SrPdH2 (P4/mmm)
functional: DFT-r2SCAN
mass density: 5.97 g cm⁻³
energy above the convex hull of competing phases: 31 meV atom⁻¹
E_coh per atom: 3.22 eV/atom
density of states at the Fermi level: 0.24 per eV per atom

VMo7 (Im-3m)
functional: DFT (LDA)
absorption length at 30.4 nm (TDDFT): 5.1 nm
absorption length at 58.4 nm (TDDFT): 6.3 nm
TDDFT reflectance at 30.4 nm: 5.41 %
TDDFT reflectance at 58.4 nm: 32.9 %

ScMgH4 (P4/mmm)
functional: r2SCAN+rVV10
mass density: 2.30 g cm⁻³
energy above the convex hull of competing phases: 54 meV atom⁻¹
E_coh per atom: 3.03 eV/atom
density of states at the Fermi level: 0.19 per eV per atom

Li3BrF6 (Cm)
functional: DFT-HSE06
static dielectric constant: 7.8